First-principles data

crystal	space group	case	functional	remark	result
La5Ir2Sn intermetallic	Fmmm, no. 69	point defect Al(Sn), 1 out of 4	r2SCAN	-	density of states within about 0.4 eV of the Fermi level 0.916 states/eV per atom
TaPt3Se8	P-3m1	neutral Se vacancy (site 2 of 4), 36-atom cell	LDA	-	density of states within about 0.4 eV of the Fermi level 0.342 states/eV per atom
In6AlP3As4	Cm	Sn substituting for As (site 4 of 4), 1 in 12	MS1	-	density of states within about 0.4 eV of the Fermi level 0.400 states/eV per atom
Ti3Ni4 intermetallic	R-3, no. 148	-	r2SCAN	-	density of states within about 0.4 eV of the Fermi level 0.780 states/eV per atom
Cs2Mo3As3	P-6m2	-	OFR2	-	density of states within about 0.4 eV of the Fermi level 0.559 states/eV per atom
ordered PtSSe0.6Te0.4	P3m1, no. 156	point defect S(Pt) (q = 0) (site 3 of 5), 45-atom simulation cell	r2SCAN+D3(BJ)	-	density of states within about 0.4 eV of the Fermi level 0.257 states/eV per atom
strontium copper oxide SrCu7O12	Im-3, no. 204	point defect Ni(Cu) (4-fold site), 1 out of 14	r2SCAN	-	density of states within about 0.4 eV of the Fermi level 0.427 states/eV per atom; spin polarisation near the Fermi level -2.66 %; net spin moment of the cell 0.995 μB; largest spin moment on one atom 0.909 μB
L21 MnCo2Al	-	point defect Pb(Mn), 25% Pb substitution	PBEsol	-	density of states within about 0.4 eV of the Fermi level 0.625 states/eV per atom; spin polarisation near the Fermi level 55.19 %; net spin moment of the cell 13.04 μB; largest spin moment on one atom 2.680 μB
Ni6InSn intermetallic	P-6m2, no. 187	point defect C(i) (q = 0), 24-atom simulation cell	r2SCAN	-	density of states within about 0.4 eV of the Fermi level 0.686 states/eV per atom
copper titanium zirconium sulfide CuTiZrS4	Imma, no. 74	point defect Va(Cu) (q = 0), 28-atom simulation cell	HISS	-	density of states within about 0.4 eV of the Fermi level 0.288 states/eV per atom
ordered PtS0.8Se1.2	P-3m1, no. 164	point defect Se(Pt) (q = 0) (site 1 of 3), 45-atom simulation cell	rVV10	-	density of states within about 0.4 eV of the Fermi level 0.256 states/eV per atom
Ni4AuAgIn6 intermetallic	P2/m, no. 10	point defect Au(In) (q = 0) (next to 1 Ag, 1 Au, 3 In and 4 Ni), 36-atom simulation cell	r2SCAN	-	density of states within about 0.4 eV of the Fermi level 0.465 states/eV per atom
BaSi2	C2/m	-	r2SCAN	doubtful: the average over energy may be far from the value at the Fermi level itself, and can even change the other way	density of states within about 0.4 eV of the Fermi level 0.359 states/eV per atom
Mg5Ag5Zn2 intermetallic	C2/m, no. 12	point defect Va(Mg) (q = 0) (site 2 of 3), 36-atom simulation cell	HSE06	-	density of states within about 0.4 eV of the Fermi level 0.271 states/eV per atom
Zr2PS2	R-3m, no. 166	point defect Cl(S), 1 out of 14	SOGGA11	-	density of states within about 0.4 eV of the Fermi level 0.334 states/eV per atom
Bi2Pd intermetallic	Fm-3m, no. 225	point defect Sb(Bi), 1 out of 16	r2SCAN+SOC	-	density of states within about 0.4 eV of the Fermi level 0.388 states/eV per atom
calcium lanthanum platinum silicide Ca3LaPt2Si2	Pm, no. 6	-	PBEsol	-	density of states within about 0.4 eV of the Fermi level 0.629 states/eV per atom; shear modulus (Hill average) 20.86 GPa; Young's modulus (Hill average) 55.95 GPa; highest zone-centre vibration of the computed cell 335.8 cm⁻¹; energy of mixing from Ca2PtSi and La2PtSi in the P21/m structure 4.442 meV/atom; Poisson's ratio (Hill average) 0.341
Nb14WFe	P4/mmm	neutral Fe-on-Nb antisite (site 1 of 5), 32-atom cell	r2SCAN	-	density of states within about 0.4 eV of the Fermi level 1.050 states/eV per atom
Ca2YCu9 intermetallic	C2/m, no. 12	point defect Va(Ca) (q = 0), 36-atom simulation cell	r2SCAN	-	density of states within about 0.4 eV of the Fermi level 0.430 states/eV per atom
WSiC2	R3m, no. 160	point defect Va(W) (q = 0), 28-atom simulation cell	LDA	-	density of states within about 0.4 eV of the Fermi level 0.378 states/eV per atom
MnCu4ZnAl2	P4/mmm	neutral Mn-on-Al antisite (next to 8 Cu and 4 Zn), 32-atom cell	PBEsol	-	density of states within about 0.4 eV of the Fermi level 0.458 states/eV per atom; spin polarisation near the Fermi level -25.95 %; net spin moment of the cell 15.64 μB; largest spin moment on one atom 3.361 μB
ZrNbGe2Sb2	P4mm, no. 99	-	LAK	-	density of states within about 0.4 eV of the Fermi level 0.283 states/eV per atom
ordered Hf0.25Ti0.75MoC2	P2/m, no. 10	-	AM05	-	density of states within about 0.4 eV of the Fermi level 0.345 states/eV per atom
Ag10FeCu5 intermetallic	Cm, no. 8	small pair separation	LDA	-	density of states within about 0.4 eV of the Fermi level 0.382 states/eV per atom; spin polarisation near the Fermi level -25.91 %; net spin moment of the cell 5.372 μB; largest spin moment on one atom 2.742 μB